DFT results

With r2SCAN, we obtain for the Hg2La(11-20) surface (P6/mmm, hexagonal) (5.0-Å-thick slab) a surface energy γ of 0.84 J/m^2.
Calculations on neutral antisite phosphorus on the arsenic sublattice (P_{As}) (next to 3 Ga and 1 In) in Ga2In3P2As3 (Cm, monoclinic) (30-atom supercell, elemental reference states) with WC (remark: doubtful: it includes the strain energy of another functional's geometry) yield an E_f of -0.02 eV.
Calculations on the RuMg2H6(111) surface (Fm-3m, cubic) (3.8-Å-thick slab) with PBEsol+DMFT yield a maximum long-time d-shell magnetic moment in the paramagnetic phase of 0.021 μ_B and a largest instantaneous d-shell moment m_inst of 1.188 μ_B.
With rVV10, we obtain for neutral antisite tellurium on the selenium sublattice (Te_{Se}) (site 3 of 7) in Pt5Se7Te3 (Cm, monoclinic) (45-atom supercell) a density of states within about 0.4 eV of the Fermi energy of 0.356 states/eV per atom.